bare (0001)-oriented cobalt surface, surface Co atom (bonded to H and 9 Co, and to B of the adsorbate; 0.1 Å above the adsorbate-free surface's top heavy atom; one of 2 alike) beside the adsorbed product of the step B2H6 → H* + B2H5* (B2H6 dissociates at its B-H bond), coverage 1.19 per nm² / RPBE ΔSCF on r2SCAN+rVV10 geometries (remark: its lab check passed, but had no case like this; the product may have lower forms; about the mean of a spin-split line) / Co 2p3/2 binding energy shift relative to the substrate peak: -0.10 eV
clean α-Al$_{2}$O$_{3}$(0001) surface, Co atom (bonded to 5 C and Co) of intact adsorbed dicobalt hexacarbonyl tert-butylacetylene, coverage 0.73 per nm² / HSE06 ΔSCF on r2SCAN+rVV10 geometries (remark: not checked against measurements; a bond of the surface opens; less sure for a transition metal in a compound) / core-level Co 2p3/2 binding-energy shift (relative to Co bonded to 5 C and Co in gaseous CCTBA): -0.02 eV
bare CoSi2(111), ending in a Si-Co-Si trilayer, surface Co atom (bonded to 5 Si, and to O of the adsorbate; 0.5 Å below the adsorbate-free surface's top heavy atom) beside reacted RuO4 (split into O3Ru (on Co and Si) and O (on Co and Si)), coverage 0.91 per nm² / r2SCAN ΔSCF on r2SCAN+rVV10 geometries (remark: its lab check passed, but had no case like this; other products may be lower) / Co 2p3/2 binding energy shift relative to the substrate peak: -0.36 eV / initial-state Co 2p3/2 chemical shift referenced to the substrate signal: -0.07 eV / Co 2p3/2 final-state shift vs. the substrate line: -0.29 eV
dimerized Si(100) (2×1) with a monolayer of H, one on each dimer atom, Co atom (in C2HCoO2; bonded to H and 2 C, and to 3 Si of the surface) of the adsorbed product of the step Si-H* + CoCp(CO)2 → Si-Co(CO)2* + CpH, coverage 0.85 per nm² / r2SCAN ΔSCF on r2SCAN+rVV10 geometries (remark: not checked against measurements; the product may have lower forms; less sure for a transition metal in a compound) / core-level Co 2p3/2 binding-energy shift relative to Co bonded to 7 C in gaseous CoCp(CO)2: -2.25 eV / initial-state part of the Co 2p3/2 shift (relative to Co bonded to 7 C in gaseous CoCp(CO)2): 0.18 eV / final-state (screening) part of the Co 2p3/2 shift (relative to Co bonded to 7 C in gaseous CoCp(CO)2): -2.43 eV
bare (0001)-oriented ruthenium surface, Co atom (bonded to 10 C) of intact adsorbed CoCp2, coverage 0.99 per nm² / r2SCAN ΔSCF on r2SCAN+rVV10 geometries (remark: not checked against measurements; may be in another magnetic state; less sure for a transition metal in a compound) / core-level Co 2p3/2 binding-energy shift (relative to Co bonded to 7 C in gaseous CoCp(CO)2, after adding the adsorbate-free surface's work function): -3.17 eV / initial-state part of the Co 2p3/2 shift (relative to Co bonded to 7 C in gaseous CoCp(CO)2, after adding the adsorbate-free surface's work function): 0.55 eV / final-state (screening) part of the Co 2p3/2 shift (relative to Co bonded to 7 C in gaseous CoCp(CO)2, after adding the adsorbate-free surface's work function): -3.72 eV